Simulation summary

Task: estimate the RPBE on rescaled rev-vdW-DF2 geometries result for outward migration of atomic carbon at the scandium-terminated (010) surface of ScSi (axes c < a < b, 1.7 C atoms/nm², from its most stable site 2.15 to 4.3 Å deep to that up to 2.15 Å deep) (remark: not checked against measurements; run without spin, though it may be magnetic).
Answer: overall activation energy (no ZPE) 1.49 eV

Q: What does RPBE//r2SCAN+rVV10 give for the reaction O-Sb(NMe2)2* + H2O → O-Sb(NMe2)(OH)* + HNMe2 (co-reactant's ligand exchange; following O-H* + Sb(NMe2)3 → O-Sb(NMe2)2* + HNMe2; the grafted Sb is bonded to one O of the surface) on α-cristobalite SiO2(101) with 4.9 single silanols per nm² (1.63 nm² cell) (remark: r2SCAN+rVV10 missed its lab check on barriers; a higher saddle may lie on the way; other bonds change too; the saddle covers only a later part of the step)?
A: The effective energy barrier including the desorption step (largest climb from any state to any later state) is 0.68 eV.

Task: estimate the RPBE//r2SCAN+rVV10 result for the reaction O-H* + AlCl3 → O-AlCl2* + HCl (first ligand exchange) on (010)-oriented β-Ga2O3 with a hydroxylated surface, 5.8 terminal and 5.8 bridge-bonded OH per nm² (surface cell area 1.37 nm²) (remark: r2SCAN+rVV10 missed its lab check on barriers; a lower path may exist; the path ends above the lowest product, and the step's own rise may be far lower; the saddle may be that of another motion).
Answer: effective energy barrier including the desorption step (largest climb from any state to any later state) 0.67 eV

Q: What does r2SCAN+rVV10 on rescaled rev-vdW-DF2 geometries give for migration of atomic hydrogen out toward the stepped (211) face of rhodium (H_sub → H_ads between lowest-energy sites, starting depth ≤ 2.15 Å, weakest-bound of 7 adatoms per cell (9.9 nm⁻²), the rest coadsorbed) (remark: not checked against measurements; the slab may have a lower magnetic state; the saddle leads to a state with another adatom moved)?
A: The overall activation energy (no ZPE) is 0.15 eV.

Q: What does rev-vdW-DF2//r2SCAN+rVV10 give for the ligand transfer F* + Si(CH3)3(NMe2) → NMe2* + SiF(CH3)3, which hands NMe2 to the added Al atom (originally bonded to 5 F) on α-AlF3(01-12) with an added AlF3 monomer (surface unit cell of 1.92 nm²) (remark: r2SCAN+rVV10 missed its lab check on barriers; the product has a lower form)?
A: The overall activation barrier including product desorption (maximum energy increase from any state to a subsequent one) is 2.18 eV.

Q: What does r2SCAN+rVV10 give for the ligand transfer F* + Al(C2H5)3 → C2H5* + AlF(C2H5)2, which hands C2H5 to a top Zr atom (originally bonded to 6 F) on β-ZrF4(100) surface (surface unit cell of 1.54 nm²) (remark: this method missed its lab check on barriers; a higher saddle may lie on the way; a lower path may exist; the product has a lower form)?
A: The overall activation barrier including product desorption (maximum energy increase from any state to a subsequent one) is 2.52 eV.

Task: estimate the BEEF-vdW on rescaled rev-vdW-DF2 geometries result for inward diffusion of S at the Si-terminated hexagonal MoSi2(10-11) surface (S coverage 1.4 atoms/nm², from the most stable surface site to the most stable subsurface site up to 2.15 Å deep) (remark: not checked against measurements; the saddle leads to a state with a displaced host atom).
Answer: overall activation energy (no ZPE) 5.46 eV

Q: What does HSE06-D3(BJ)//r2SCAN+rVV10 give for the ligand transfer F* + AlCl2(CH3) → Cl* + AlFCl(CH3), which hands Cl to a top Hf atom (originally bonded to 5 F and 3 O) on fluorinated monoclinic HfO2(-111), with 18.3 F per nm² (1.31 nm² cell) (remark: r2SCAN+rVV10 missed its lab check on barriers; a higher saddle may lie on the way; a lower path may exist; a more strongly bound state lies off this path; other bonds change too; the barrier may be largely the molecule's release from another site; the starting site has a lower form; the surface is metastable, as it has a lower form)?
A: The overall activation barrier including product desorption (maximum energy increase from any state to a subsequent one) is 1.92 eV.

Q: What does r2SCAN+rVV10 on rescaled rev-vdW-DF2 geometries give for H out-diffusion at the Si/Ti-terminated TiSi(210) surface (axes b < c < a, 1.0 H atoms/nm², from its most stable site up to 2.15 Å deep to that on the surface) (remark: not checked against measurements)?
A: The overall activation energy (no ZPE) is 0.44 eV.

Task: estimate the RPBE on rescaled rev-vdW-DF2 geometries result for inward transport of boron atoms at the (10-11)-oriented ruthenium surface (1.5 B atoms/nm², from the lowest-energy site within 2.15 Å below the surface to the lowest-energy site at a depth of 2.15–4.3 Å) (remark: not checked against measurements; a host atom moved far off its site).
Answer: overall activation energy (no ZPE) 2.16 eV

Task: estimate the HSE06-D3(BJ)//r2SCAN+rVV10 result for the reaction Si-H* + Fe(iPr-amd)2 → Si-Fe(iPr-amd)* + HiPr-amd (ligand exchange on a hydrogen-ended surface; iPr-amd = N,N'-diisopropylacetamidinato) on dimerized Si(100)-(2×1), θ(H) = 1 ML, one H on every dimer atom (surface cell area 1.18 nm²) (remark: not checked against measurements).
Answer: effective energy barrier including the desorption step (largest climb from any state to any later state) 1.59 eV

Q: What does HSE06-D3(BJ)//r2SCAN+rVV10 give for the ligand transfer F* + BCl3 → Cl* + BFCl2, which hands Cl to a top Sn atom (originally bonded to 6 F; already with 2 Cl in place of as many F) on (001) facet of SnF4 (surface unit cell of 1.65 nm²) (remark: r2SCAN+rVV10 missed its lab check on barriers; includes a rearrangement after desorption)?
A: The overall activation barrier including product desorption (maximum energy increase from any state to a subsequent one) is 0.72 eV.

Q: What does r2SCAN+rVV10 on rescaled rev-vdW-DF2 geometries give for outward diffusion of F at the Co/Si-terminated CoSi2(110) surface (1.2 F atoms/nm², from its most stable site up to 2.15 Å deep to that on the surface) (remark: not checked against measurements)?
A: The overall activation energy (no ZPE) is 0.24 eV.

Q: What does RPBE on rescaled rev-vdW-DF2 geometries give for inward transport of hydrogen atoms at the (111)-oriented molybdenum surface (H overlayer of areal density 15.5 nm⁻² (8 atoms per cell), most weakly held atom penetrating from its optimal site on the surface to its optimal site no more than 2.15 Å beneath it, remainder left adsorbed) (remark: not checked against measurements; a lower route may have been missed)?
A: The overall activation energy (no ZPE) is 0.88 eV.

Task: estimate the RPBE on rescaled rev-vdW-DF2 geometries result for O penetration into stepped Ir(211) (most weakly bound atom of a 15.1 atoms/nm² O adlayer (11 per cell), the rest remaining adsorbed, from its most stable subsurface site within 2.15 Å of the surface to its most stable site at a depth of 2.15–4.3 Å) (remark: not checked against measurements).
Answer: overall activation energy (no ZPE) 3.68 eV

Q: What does HSE06-D3(BJ)//r2SCAN+rVV10 with a CCSD(T) cluster correction give for the reaction Cl(g) + H* → HCl(g) (abstraction by a radical) at a surface Sn atom next to Ge on H-terminated Ge(001)-(2×1) (surface cell area 2.56 nm²) (remark: r2SCAN+rVV10 missed its lab check on barriers; no saddle was found)?
A: The effective energy barrier including the desorption step (largest climb from any state to any later state) is 0.18 eV.

Q: What does HSE06-D3(BJ)//r2SCAN+rVV10 give for the ligand transfer F* + Al(C2H5)3 → C2H5* + AlF(C2H5)2, which hands C2H5 to a top Al atom (originally bonded to 4 F and 2 O) on amorphous-phase AlOF (surface unit cell of 1.39 nm²) (remark: r2SCAN+rVV10 missed its lab check on barriers; a higher saddle may lie on the way; a lower path may exist; a more strongly bound state lies off this path; one site of one small amorphous model; the saddle may be that of another motion; the starting site has a lower form)?
A: The overall activation barrier including product desorption (maximum energy increase from any state to a subsequent one) is 1.53 eV.

Task: estimate the r2SCAN+rVV10 on rescaled rev-vdW-DF2 geometries result for inward diffusion of N at the Al/Ir-terminated IrAl(110) surface (the most weakly bound atom of an adsorbed layer of 5.9 N atoms/nm² (3 per cell), with the others left on the surface, from its most stable site on the surface to that up to 2.15 Å deep) (remark: not checked against measurements; the layer reconstructs the surface, and other reconstructions may be lower; metastable, as a structure with two adatoms bonded lies lower; a lower route may have been missed; the saddle leads to a state with another adatom moved).
Answer: overall activation energy (no ZPE) 2.21 eV

Task: estimate the r2SCAN+rVV10 result for the ligand transfer Cl* + BBr3 → Br* + BClBr2, which hands Br to a top Cu atom (originally bonded to 3 Cl) on CuCl(110) (1.60 nm² cell) (remark: this method missed its lab check on barriers; includes a rearrangement after desorption; the ligand ends on another atom; the whole slab distorted, so it may not be the real surface).
Answer: overall activation barrier including product desorption (maximum energy increase from any state to a subsequent one) 0.53 eV

Task: estimate the ωB97M-V//r2SCAN+rVV10 result for the reaction N-H* + AlCl3 → N-AlCl2* + HCl (first ligand exchange) on AlN(10-10), outermost Al atoms each bonded to one NH2, outermost N atoms each bonded to one H (surface cell area 0.93 nm²) (remark: r2SCAN+rVV10 missed its lab check on barriers; the path ends above the lowest product, and the step's own rise may be far lower).
Answer: effective energy barrier including the desorption step (largest climb from any state to any later state) 1.44 eV

Task: estimate the RPBE on rescaled rev-vdW-DF2 geometries result for N out-diffusion at the Si/Ti-terminated Ti5Si3(0001) surface (N_sub → N_ads between lowest-energy sites, starting depth ≤ 2.15 Å, weakest-bound of 5 adatoms per cell (10.4 nm⁻²), the rest coadsorbed) (remark: not checked against measurements; metastable, as a structure with one of the layer's atoms under the surface lies lower; the highest saddle may be that of a move along the surface).
Answer: overall activation energy (no ZPE) 2.95 eV

Task: estimate the BEEF-vdW on rescaled rev-vdW-DF2 geometries result for outward migration of O at the Si-terminated (021) surface of C49-TiSi2 (axes a < c < b, the most weakly bound atom of an adsorbed layer of 4.9 O atoms/nm² (4 per cell), with the others left on the surface, from its most stable site up to 2.37 Å deep to that on the surface) (remark: not checked against measurements; the real surface would probably be partly covered by its own adatoms).
Answer: overall activation energy (no ZPE) 0.21 eV

Q: What does ωB97M-V//r2SCAN+rVV10 give for the ligand transfer F* + AlCl(CH3)2 → CH3* + AlFCl(CH3), which hands CH3 to a top Al atom (originally bonded to 3 O and 3 F; already with 1 CH3 in place of as many F) on fluorinated α-Al2O3 (0001) surface with an F coverage of 15.3 nm⁻² (surface unit cell of 1.37 nm²) (remark: r2SCAN+rVV10 missed its lab check on barriers; a lower path may exist; a surface atom is also pulled from its site; other bonds change too; the product has a lower form)?
A: The overall activation barrier including product desorption (maximum energy increase from any state to a subsequent one) is 2.26 eV.

Q: What does HSE06-D3(BJ)//r2SCAN+rVV10 give for the ligand transfer F* + AlF(CH3)2 → CH3* + AlF2(CH3), which hands CH3 to a top Zn atom (originally bonded to 4 F and 1 O) on fluorinated wurtzite ZnO(10-10), with 11.9 F per nm² (1.34 nm² cell) (remark: r2SCAN+rVV10 missed its lab check on barriers; a higher saddle may lie on the way; a more strongly bound state lies off this path; the surface is metastable, as it has a lower form)?
A: The overall activation barrier including product desorption (maximum energy increase from any state to a subsequent one) is 1.63 eV.